DFT-r2SCAN gives the (111) face of Ba₄CaCuSi₈B₄O₂₈ in Fmm2 (remark: perhaps lowered by a distortion) a γ_surf of 0.98 J/m2.
G₀W₀@r2SCAN predicts that δ′-SrSiO₃ in P2₁/c has a calculated Eg^G₀W₀ of 7.92 eV.
HSE06 with spin-orbit coupling where it matters, at 300 K predicts that SrMg2Ga2N4 in Cm has a HSE06 density-of-states hole mass mdh of 3.57 m_e.
DFT-r2SCAN predicts that Sc3Ni4Al in R-3m has an enthalpy of formation of -0.52 eV atom⁻¹.
r2SCAN+rVV10 gives Mo₃N₂ in Fddd a B0 of 334 GPa.
DFT-r2SCAN gives UHf₄C₅ in R-3m a particle elongation (Gibbs–Wulff construction) of 1.01, an equilibrium crystal shape (ECS) flatness of 1, a ⟨γ⟩_Wulff of 1.709 J/m2, an E_f of a 5 nm nanoparticle of -0.704 eV atom⁻¹ and a Wulff crystal sphericity of 0.81.
DFT-HSE06 predicts that AgTaWO₆ in Ima2 has a calculated minimum vertical gap between the valence and conduction bands of 4.21 eV.
DFT-r2SCAN predicts that the (100) face of Sc₃Ag₄Al₄ in Immm has a workfunction of 4.00 eV.
r2SCAN+rVV10 gives Ag7Sn in P-6m2 an enthalpy of formation of 0.00 eV atom⁻¹.
r2SCAN+U gives ZnMo₈O₁₀ in Cc a B0 of 134 GPa.
r2SCAN+U gives the (10-2) face of In₃MoO₇ in P2₁ an adsorption energy of CO at a cation site of -0.43 eV.
DFT-r2SCAN predicts that Rb₂GeTe₅ in I4/mcm has a magnetic moment of 0.00 Bohr magnetons per atom.
DFT-r2SCAN predicts that ordered Hf₀.₅Zr₁.₅N in P-3m1 has an atomic volume of 16.1 A^3/atom.
DFT-r2SCAN gives the (110) face of Ni₁₃Ga₉ in C2/m (spin polarisation off) a γ_surf of 1.96 J/m2.
DFT-r2SCAN gives Nd₄SmN₄ in C2/m a theoretical density of 7.58 g/cm3, a decomposition energy ΔEd (compound minus competing phases) of 10 meV/atom and a total density of states (TDOS) at EF of 0.30 per eV per atom.
DFT-r2SCAN predicts that Tb4Co2C3 in P2/m (remark: 4f moments left out) has a highest magnetic moment on any atom of 1.34 μ_B, a net magnetization of 0.01 T, a magnitude of the spin polarization at the Fermi level of 6 % and an energy of the lowest non-ferromagnetic order relative to the ferromagnetic state of -39 meV per magnetic atom.